DFT results

Q: What does r2SCAN meta-GGA give for Ni4Rh in #87?
A: The avg. Bader vol. (Ni) is 10.5 Å3 and the avg. Bader vol. (Rh) is 14.4 Å3.

Q: What does r2SCAN+rVV10 give for C6H8AgIN2 in #2?
A: The elastic constant C44 is 4.4 GPa, the elastic constant C55 is 10.2 GPa, the elastic constant C66 is 6.7 GPa, the elastic constant C14 is 2.2 GPa, the elastic constant C15 is -1.8 GPa and the elastic constant C16 is 0.9 GPa.

Q: What does r2SCAN meta-GGA give for YPd5S in #123?
A: The imaginary part of the interband dielectric function at 0.5 eV is 37, the imaginary part of the interband dielectric function at 0.75 eV is 20, the imaginary part of the interband dielectric function at 1 eV is 21, the imaginary part of the interband dielectric function at 1.25 eV is 26, the imaginary part of the interband dielectric function at 1.5 eV is 30 and the imaginary part of the interband dielectric function at 2 eV is 20.

Q: What does r2SCAN meta-GGA give for La2Pt4GaGe3 in #115?
A: The wavelength at the reflectance minimum is 530 nm and the dip reflectance is 41 %.

Task: estimate the HSE06 hybrid DFT result for RbNaMoO4 in #11.
Answer: computed E_gap 6.03 eV

Task: estimate the r2SCAN+rVV10 result for C10H12N2 in Cc.
Answer: E_form -0.06 eV atom⁻¹

Task: estimate the r2SCAN+U result for BiMnNbO5 in P-1.
Answer: elastic constant C11 95.1 GPa, elastic constant C12 30.4 GPa, elastic constant C13 35.2 GPa, elastic constant C22 94.1 GPa, elastic constant C23 27.8 GPa and elastic constant C33 93.1 GPa

Q: What does r2SCAN+U give for CsCuAlF6 in #62?
A: The V/N is 14.1 A^3/atom.

Q: What does r2SCAN meta-GGA give for Bi3O3(AsO4) in #160?
A: The ab-plane hole mass is 2.1 m_0 and the mh* (∥ c) is 2.2 m_0.

Q: What does r2SCAN meta-GGA give for CePaTi2O8 in #82?
A: The magnitude of ms(Ce) with SOC is 0.78 Bohr magnetons and the spin contribution to the total magnetic moment with SOC is 0.93 μB per formula unit.

Q: What does r2SCAN shifted to the HSE06 gap give for YRhO3 in #62?
A: The RI at 589 nm (along a) is 2.87, the real part of the refractive index for E ∥ b at 589 nm is 2.68 and the c-axis refractive index at 589 nm is 2.77.

Q: What does r2SCAN+rVV10 give for Ba2ZnAsP in #59?
A: The V/N is 29.5 A^3/atom.

Q: What does r2SCAN meta-GGA give for Mg3RhZn in #59?
A: The 450 nm reflectance is 55 %, the 550 nm reflectance is 69 %, the 633 nm reflectance is 65 % and the 650 nm reflectance is 63 %.

Task: estimate the r2SCAN meta-GGA result for LiPtGa2 in #225.
Answer: Li–Ga nearest-neighbor distance 2.64 Å and Pt–Ga nearest-neighbor distance 2.64 Å

Task: estimate the r2SCAN+rVV10 result for CsZn4Sb3 in #123.
Answer: V/N 27.2 A^3/atom

Q: What does r2SCAN shifted to the HSE06 gap give for BaCaTaN3 in Cmcm?
A: The static refractive index n(0) is 2.49, the optical dielectric constant is 6.22, the index of refraction n for 589 nm light is 2.66, the long-wavelength refractive-index anisotropy is 0.116, the refractive-index anisotropy at 589 nm is 0.144 and the νd is 11.